Calculated properties

Task: estimate the LAK on r2SCAN geometries result for an O atom (bonded to 2 Ga and 1 Zn; 2.60 Å from the defect) at interstitial H (charge -1; as a hydroxyl; nearest metals Ga at 2.4 Å, Ga at 2.6 Å, Ga at 2.9 Å, Zn at 3.0 Å and Ga at 3.1 Å) in amorphous Ga-Zn-O with Ga:Zn = 2:1 (remark: such values missed their lab check; a learned potential made the glass; metals trap two of the electrons).
Answer: ¹⁷O C_Q 4.85 MHz

Task: estimate the r2SCAN on r2SCAN+rVV10 geometries result for the reaction Al-O + NH3 → Al-NH2 + H-O of one molecule with one Al-O bond in non-crystalline Al2SiO5 (bond with min. ETS among those tested) (remark: barely checked against measurements; a learned potential made the glass; probably about 0.2 eV too low, to judge by coupled cluster on molecules; the search is unsure in glasses with a metal; the attacked bond doesn't fully break; includes the molecule's move from another atom, where it may react more easily).
Answer: transition-state energy above the molecule's lowest state beside the bond 1.41 eV

Q: What does harmonic transition-state theory on optB88-vdW//rev-vdW-DF2 give for the elementary step HCOOH* → HCO* + OH* over Mo(110) in the presence of 4.5 preadsorbed N(CH3)2 species per nm² (lateral cell area: 1.12 nm²) (remark: the same calculation in rev-vdW-DF2 missed its lab check on clean surfaces' barriers; the layer rearranges into a higher form than its reference, and a lower one may exist; any barrier to entering the layer is left out)?
A: The log10 of the reactive sticking probability at 300 °C, assuming no blocking by the layer is -0.1.

Q: What does rev-vdW-DF2 give for an ordered monolayer of the thiol C12H10S (R-SH → RS* + ½ H2, R = biphenyl-4-yl) on bare Co(0001) (4.76 molecules per nm², 2 per cell) (remark: this kind of calculation missed its lab check; such changes were mostly too negative)?
A: The work function shift relative to the uncoated surface is -1.84 eV.

Q: What does transition-state theory on r2SCAN+rVV10 give for the reaction Si-H + HCl → Si-Cl + H2 of one molecule with one Si-H bond in hydrogenated amorphous silicon, with 10% H (modelled as H12Si108) (at one 1.5 Å bond picked for a low product, with the attacked Si bonded to 1 H and 3 Si, and the leaving H to 1 Si) (remark: not checked against measurements; a learned potential made the glass; some cells of the glass have a lower form; no tunnelling or back reaction)?
A: The lg r at 400 °C (reaction frequency r per bond in s⁻¹, gas uptake equilibrated at 1 bar) is -1.8 and the lg r at 900 °C (reaction frequency r per bond in s⁻¹, gas uptake equilibrated at 1 bar) is 1.7.

Task: estimate the r2SCAN result for interfacial Ag replacing Cu in the CSL-matched θ-CuAl2/TiN (001)/(001) interface with Al-terminated θ-CuAl2 (substitutional on Cu (2.2 Å from the interface plane, one solute per 0.72 nm²), 1:4 commensurate cells, misorientation 0°, TiN strains 0.3% and 0.3%) (remark: not checked against measurements; an idealized interface, with no sites tried inside the TiN).
Answer: E_seg vs. substitutional solute in bulk CuAl2 (E_seg < 0: segregation favored) -0.25 eV

Q: What does HISS give for W_i in m-HfO2 (spin-polarized, total moment 1 μB at charge state -3 and 0 μB at charge state -4) (remark: one charge is never the lowest (negative U); such values missed their lab check)?
A: The vertical optical transition energy for electron ionization at q = -4 is 1.35 eV.

Task: estimate the PBEsol on r2SCAN geometries result for bismuth interstitial in amorphous Ta2N (initially placed in the largest voids and relaxed, averaged over sites) (remark: the same calculation in r2SCAN missed its lab check; a learned potential made the glass; an estimate, as the glass settled further at some sites; single hops understate the barrier to diffusion).
Answer: dissolution energy at the saddle point of the lowest-barrier hop, relative to bulk Bi 3.63 eV

Q: What does rev-vdW-DF2 give for Ir single adatom on one-layer MoS2, 3% biaxial stretch (remark: the same calculation in r2SCAN+rVV10 missed its lab check on barriers)?
A: The hopping diffusion barrier E_hop along the lowest-barrier direction is 0.581 eV.

Q: What does rev-vdW-DF2 give for the reaction AlH3(N(CH3)3)* → AlH2(N(CH3)3)* + H* on Al-terminated θ-CuAl2(001) precovered with 2.2 Me-amd per nm² (1.83 nm² cell, Me-amd: N,N'-dimethylacetamidinate) (remark: this method missed its lab check on clean surfaces' barriers; the layer has a lower arrangement that the search missed; the layer rearranges into a higher form than its reference, and a lower one may exist; the clean surface's cell may differ in width)?
A: The change in transition-state energy from the clean surface, with both energies relative to the gas is 0.82 eV.

Task: estimate the PBEsol on HSE06 geometries result for Nb_Si in β-N4Si3 (P6_3/m) (charge -1, spin 1, about Cs symmetry, nucleus: Si with 4 N at 1.67 to 1.78 Å, 2.84 Å from the atom with the most spin).
Answer: atomic spin population (Voronoi partitioning) 0.030 electrons

Task: estimate the DD-r2SCAN result for Mg on Ge's site in alpha-quartz GeO2 (P3121) (net spin 0 μB at charge 0 and 1 μB at charge -1, in a metastable form at charge 0) (remark: it has rearranged away from the named sites; a lower electronic state was found; from an extrapolated curve; such values missed their lab check).
Answer: energy released on relaxing charge state -1 from the equilibrium geometry of charge state 0 to its own 5.19 eV